DFT results

| Crystal | System | Theory | Remark | Log10 of the net rate per site in s⁻¹, ignoring competing reactions (150 °C) | Log10 of the net rate per site in s⁻¹, ignoring competing reactions (250 °C) | Log10 of the net rate per site in s⁻¹, ignoring competing reactions (350 °C) | Log10 of the net rate per site in s⁻¹, ignoring competing reactions (450 °C) |
|---|---|---|---|---|---|---|---|
| amorphous SiO2 with 4.1 × 10¹⁴ F atoms/cm² | reaction MoCl5 → MoCl4* + Cl*, surface cell area 1.45 nm², p = 10 Pa | transition-state theory on HSE06-D3(BJ)//r2SCAN+rVV10 | r2SCAN+rVV10 missed its lab check on sticking probabilities; one patch of a glass that a learned potential made; the slab has a lower form; with estimated vibrations | -25.7 | -21.0 | -17.8 | -15.5 |